Simulation summary

According to HSE06, RuNi₄ (space group I4/m) has a calculated E_gap of 0.00 eV.

According to vdW-DF-C09, a Br atom occupying a Te lattice site (Br_Te) in ordered MoSe₁.₅Te₀.₅ (space group P-6m2) (substitution level 1/6) (remark: doubtful) has a net spin magnetic moment per cell of 0.213 μB and a maximum local spin moment of 0.039 μB.